DFT results

gallium(III) arsenide (GaAs), nearest-neighbor V_As–B_Ga pair, charge 0, spin 1/2, about Cs symmetry, nucleus: Ga with 4 As at 2.44 to 2.49 Å, 3.9 Å from the atom with the most spin, mean of 2 alike / HSE06 (remark: this charge is never the stable one; the isotropic part lacks core polarization) / principal ⁶⁹Ga hyperfine value (smallest in size) 55.8 MHz / principal ⁶⁹Ga hyperfine value (middle in size) 56.5 MHz / principal ⁶⁹Ga hyperfine value (largest in size) 60.5 MHz
gallium(III) nitride (GaN), nearest-neighbor Mn_Ga–Mg_Ga pair, charge 0, spin 3/2, about Cs symmetry, nucleus: Ga with 4 N at 1.93 to 2.01 Å, 3.18 Å from the atom with the most spin / HSE06 (remark: the isotropic part lacks core polarization) / principal ⁶⁹Ga hyperfine value (smallest in size) 16.8 MHz / principal ⁶⁹Ga hyperfine value (middle in size) 17.0 MHz / principal ⁶⁹Ga hyperfine value (largest in size) 19.6 MHz
beta-Ga2O3 (C2/m), Be on Ga's site next to a vacancy of O, charge 0, spin 1/2, on the Ga site with 4 O at a mean 1.84 Å and the O site with 3 Ga at a mean 1.91 Å, about Cs symmetry, nucleus: Ga with 4 O at 1.83 to 1.86 Å, 3.31 Å from the atom with the most spin, mean of 2 alike / HSE06 (remark: this charge is never the stable one; the isotropic part lacks core polarization) / principal ⁶⁹Ga hyperfine value (smallest in size) 74.8 MHz / principal ⁶⁹Ga hyperfine value (middle in size) 75.0 MHz / principal ⁶⁹Ga hyperfine value (largest in size) 80.0 MHz
gallium(III) phosphide (GaP), Hf_Ga, charge -1, spin 1, about C3v symmetry, nucleus: Ga with 4 P at 2.34 to 2.37 Å, 3.89 Å from the atom with the most spin, mean of 6 alike / HSE06 (remark: the isotropic part lacks core polarization) / principal ⁶⁹Ga hyperfine value (smallest in size) 153 MHz / principal ⁶⁹Ga hyperfine value (middle in size) 154 MHz / principal ⁶⁹Ga hyperfine value (largest in size) 160 MHz
monoclinic indium gallium zinc oxide (InGaZnO₄) (P2/m), nearest-neighbor Li_Zn–Ga_Zn pair, Ga and Zn ordered in rows, charge +1, spin 1/2, about C1 symmetry, nucleus: Ga with 5 O at 1.87 to 2.15 Å, part of the defect, 4.14 Å from the atom with the most spin / HSE06 (remark: the isotropic part lacks core polarization) / principal ⁶⁹Ga hyperfine value (smallest in size) -2.14 MHz / principal ⁶⁹Ga hyperfine value (middle in size) -2.77 MHz / principal ⁶⁹Ga hyperfine value (largest in size) -2.87 MHz
bixbyite indium sesquioxide, nearest-neighbor Ga_In–Ga_In pair, charge +1, spin 1/2, on the In site with 6 O at a mean 2.18 Å and the In site with 6 O at a mean 2.19 Å, about C1 symmetry, nucleus: Ga with 5 O at 1.90 to 2.06 Å, part of the defect, 2.75 Å from the atom with the most spin / HSE06 (remark: the isotropic part lacks core polarization) / principal ⁶⁹Ga hyperfine value (smallest in size) -37.7 MHz / principal ⁶⁹Ga hyperfine value (middle in size) -37.8 MHz / principal ⁶⁹Ga hyperfine value (largest in size) -39.5 MHz
germanium (Ge), nearest-neighbor V_Ge–Ga_Ge pair, at the measured lattice, charge 0, spin 1/2, about Cs symmetry, nucleus: Ga with 3 Ge at 2.42 to 2.43 Å, part of the defect, 3.98 Å from the atom with the most spin / HSE06 (remark: sensitive to the k-mesh; the isotropic part lacks core polarization) / principal ⁶⁹Ga hyperfine value (smallest in size) 4.32 MHz / principal ⁶⁹Ga hyperfine value (middle in size) 5.89 MHz / principal ⁶⁹Ga hyperfine value (largest in size) 7.70 MHz
α-Al2O3 (R-3c), C on Al's site next to Ga on Al's site, charge +3, spin 1, about C1 symmetry, nucleus: Ga with 5 O at 1.84 to 2.11 Å, part of the defect, 3.36 Å from the atom with the most spin / HSE06 (remark: the isotropic part lacks core polarization) / principal ⁶⁹Ga hyperfine value (smallest in size) -2.15 MHz / principal ⁶⁹Ga hyperfine value (middle in size) -2.84 MHz / principal ⁶⁹Ga hyperfine value (largest in size) -3.16 MHz